interstitial O near the interface of SiO2 on Si(110), 1.7 Å into the Si from interface 1, bonded to 2 Si at charge 0, bonded to 2 Si at charge -2; r2SCAN (remark: one site in one model; one charge is only metastable; its rebonding leaves an atom further out short of a bond; the defect moves or rebonds away from this site; its depth differs with its charge; the same calculation in HSE06 missed its lab check); transition level above valence band of Si (0/-1) 3.52 eV; transition level above valence band of Si (0/-2) 2.12 eV